We ran rev-vdW-DF2 on a 2D form of NbRhSe$_2$Te$_2$ (Pm) (layer count 2) and found that its density of states within about 0.2 eV of the Fermi level is 0.181 states/eV per atom. We ran HSEsol on a (001) slab of Ni$_2$Nb (I4/mmm) (d$_{slab}$ = 3.9 Å) and found that its density of states within about 0.2 eV of the Fermi level is 0.892 states/eV per atom. We ran HISS on a neutral H$_{\mathrm{i}}$ center in Ni$_2$RuW (P4/mmm) (32-atom supercell) and found that its density of states within about 0.4 eV of the Fermi level is 0.497 states/eV per atom. We ran r²SCAN+D3(BJ)-ATM on substitutional vanadium on the Cd site in wurtz-stannite CdCu$_2$SiS$_4$ (on 1 of 4 sublattice sites) (remark: doubtful: it includes the strain energy of another functional's geometry) and found that its substitution energy is 0.03 eV. We ran r²SCAN on ordered BaSe$_{0.75}$Te$_{0.25}$ (I4/mmm) and found that its elastic constant C44 is 15.10 GPa, its Poisson's ratio (Hill average) is 0.253, its longitudinal speed of sound in a polycrystal is 3.628 km/s, its transverse speed of sound in a polycrystal is 2.086 km/s and its elastic Debye temperature is 204.1 K. We ran r²SCAN on a Li$_{\mathrm{Na}}$ center in NaC (sodium carbide) (Immm) (on 1 of 16 sublattice sites) and found that its calculated widest gap near the Fermi level is 3.739 eV and its calculated gap between filled and empty levels is 3.739 eV. When Cr$_2$La$_2$CSi$_2$ (I4/mmm) is calculated with SevenNet-0 (machine-learned potential), the shear modulus (Hill average) is 24.87 GPa, the Young's modulus (Hill average) is 64.79 GPa, the elastic constant C11 is 149.3 GPa, the elastic constant C12 is 54.12 GPa, the elastic constant C13 is 38.64 GPa and the elastic constant C33 is 42.68 GPa. When a (010) slab of Ni$_3$CoFe$_2$ (Cmmm) (d$_{slab}$ = 10.4 Å) is calculated with r²SCAN, the calculated band gap is 0.00 eV. When a neutral V$_{\mathrm{Ge}}$ center in ordered Si$_{0.5}$Ge$_{0.125}$Sn$_{0.375}$ (P3m1) (32-atom supercell) is calculated with r²SCAN, the density of states within about 0.4 eV of the Fermi level is 0.185 states/eV per atom. When a neutral In interstitial in La3Pt2NiIn3 (P31m) (27-atom cell) is calculated with HISS (remark: doubtful: the average over energy may be far from the value at the Fermi level itself, and can even change the other way), the density of states within about 0.4 eV of the Fermi level is 0.430 states/eV per atom. When YBiSb4O8BrCl (I4mm) is calculated with TPSS, the electron effective mass is 0.27 electron masses. We ran r²SCAN on a (100) slab of InRh$_3$ (Pmmn) (d$_{slab}$ = 9.0 Å) and found that its density of states within about 0.2 eV of the Fermi level is 1.211 states/eV per atom. When an In$_{\mathrm{Mg}}$ center in Pd$_5$YMg$_2$ (I4/mmm) (on 1 of 8 sublattice sites) is calculated with GGA-PBEsol, the substitution energy is 0.07 eV. We ran GGA-PBEsol on a slab model of the (101) surface of Bi$_2$AuY (~8 Å thick ({112} of the parent tetragonal lattice), outermost Bi replaced by Sn) and found that its density of states within about 0.2 eV of the Fermi level is 0.688 states/eV per atom. We ran r²SCAN on a neutral Pt$_{\mathrm{Rh}}$ center in Rh$_2$PtS$_4$ (I4$_1$/amd) (28-atom supercell) and found that its mean outward shift of the defect site's first shell of neighbours is 0.027 Å and its largest shift of a host atom is 0.035 Å. When Nb$_4$Hf$_2$C$_3$ (C2/m) is calculated with r²SCAN, the longitudinal speed of sound in a polycrystal is 6.042 km/s, the transverse speed of sound in a polycrystal is 3.404 km/s and the elastic Debye temperature is 459.9 K. When a (010) slab of Sn$_2$Pb$_2$SeTe$_3$ (C2/m) (d$_{slab}$ = 11.1 Å) is calculated with r²SCAN+rVV10 (remark: doubtful: it includes the strain energy of another functional's geometry), the surface energy is 0.51 J/m². When Ni$_3$FeB$_2$ (C2) is calculated with MACE-MPA-0 (machine-learned potential), the formation energy is -0.27 eV per atom. When a neutral V$_{\mathrm{La}}$ center (site 2 of 2) in Rh$_9$La$_3$B$_2$Ge (P-3m1) (30-atom supercell) is calculated with r²SCAN+D3(BJ)-ATM, the density of states within about 0.4 eV of the Fermi level is 0.698 states/eV per atom. We ran r²SCAN+rVV10 on CdTlSbBr$_6$ (P312) and found that its electron effective mass is 0.96 electron masses. We ran BLYP on β-cobalt pyroarsenate (C2/m) and found that its magnetic moment is 0.55 μB per atom. We ran HISS on a (001) slab of Ni$_5$Pd$_2$Pt$_2$ (C2/m) (d$_{slab}$ = 11.0 Å) (remark: doubtful: the run may have ended in a false, metastable or unconverged electronic or spin state) and found that its magnetic moment is 0.73 μB per atom. When Zn substituting for Ag in Ag2GeSTe2 (Cm) (1 in 12) is calculated with GGA-PBEsol, the substitution energy is -0.62 eV. When In$_2$Ag$_2$TeS$_3$ (C2) is calculated with r²SCAN, the density is 5.208 g/cm³, the mean distance to the nearest neighbour is 2.544 Å, the lattice constant a is 13.08 Å, the lattice constant b is 5.976 Å, the lattice constant c is 6.110 Å and the β of the conventional cell is 116.7 °.